[BLYP] FeB-type zirconium monosilicide(001), 5.3 Å film (remark: doubtful: it includes the strain energy of another functional's geometry): surface formation energy = 1.81 J m-2
[GGA-PBEsol] zirconium nitride (ZrN) [P6₃/mmc, no. 194], (101̄0) facet, 11.0 Å film: surface formation energy = 1.75 J m-2
[PET-OMat-S (machine-learned potential)] RuCuAl₄(112̄0) [R3̄m, no. 166], 6.1 Å film: surface formation energy = 1.30 J m-2
[BLYP] ZrPtSi₂(100) [Pmn2₁, no. 31], 6.1 Å film (remark: doubtful: it includes the strain energy of another functional's geometry): surface formation energy = 0.59 J m-2
[revPBE+D3(BJ)] GaAl₂(001) [C2/m, no. 12], 18.8 Å film (remark: doubtful: it includes the strain energy of another functional's geometry): surface formation energy = 1.30 J m-2
[DFT-LDA] ThPt₂Si₂(100) [P4/nmm, no. 129], 4.3 Å film (remark: doubtful: it includes the strain energy of another functional's geometry): surface formation energy = 1.73 J m-2
[GGA-PBE] Si₂COS(010) [Cc, no. 9], 9.3 Å film (remark: doubtful: it includes the strain energy of another functional's geometry): surface formation energy = 1.07 J m-2
[GGA-PBEsol] CuAl₃(112̄0) [R3̄m, no. 166], 7.1 Å film (remark: doubtful: it includes the strain energy of another functional's geometry): surface formation energy = 1.27 J m-2
[PET-MAD-S 1.6 (machine-learned potential)] rhombohedral perovskite lanthanum cobaltite(112̄0), 5.4 Å film: surface formation energy = 1.42 J m-2
[GGA-PBEsol] silver indium sulfide (AgInS₂) [P3m1, no. 156], (112̄0) facet, 8.2 Å film: surface formation energy = 0.22 J m-2
[MACE-MPA-0 (machine-learned potential)] LuNi₂Ge₂(100) [I4/mmm, no. 139], 8.1 Å film: surface formation energy = 1.29 J m-2
[GGA-PBE] diplatinum silicide (Pt₂Si) [I4/mmm, no. 139], (100) facet, 9.9 Å film: surface formation energy = 1.51 J m-2
[revPBE] Al₅InAs₆(010) [Cm, no. 8], 18.3 Å film (remark: doubtful: it includes the strain energy of another functional's geometry): surface formation energy = 0.64 J m-2
[PBE+D3(BJ)] Mg₅S₃Se₂(112̄0) [R3m, no. 160], 8.2 Å film (remark: doubtful: it includes the strain energy of another functional's geometry): surface formation energy = 0.70 J m-2
[optB88-vdW] anti-CdCl2-type cesium oxide(112̄0), 8.2 Å film (remark: doubtful: it includes the strain energy of another functional's geometry): surface formation energy = 0.35 J m-2
[revPBE] wurtzite AlN [P63mc], (11-20) surface, 6.2 Å film (remark: doubtful: it includes the strain energy of another functional's geometry): surface formation energy = 2.12 J m-2